Q: What does r2SCAN give for La3GaOS5 (space group Pnma)?
A: The nearest neighbours (Ga–S) is 2.22 Å, the nearest neighbours (La–O) is 2.41 Å and the nearest neighbours (La–S) is 2.88 Å.